Crystal & System & Method & Isotropic ¹¹B hyperfine coupling a [MHz] & Axial ¹¹B hyperfine coupling b (A∥ = a + 2b) [MHz] & Quadrupole coupling eQVzz/h of ¹¹B [MHz] & Net spin on the atom (in its Voronoi cell) [electrons] \\
\hline
hexagonal boron nitride & pair made of a N antisite on the B site and an Al substitutional on B ($\mathrm{N_{B}}$–$\mathrm{Al_{B}}$), at the measured lattice, charge +1, spin 1/2, about C1 symmetry, nucleus: B with 3 N at 1.43 to 1.48 Å, 2.47 Å from the atom with the most spin & PBEsol on HSE06 geometries & -2.72 & 0.64 & 3.15 & 0.013 \\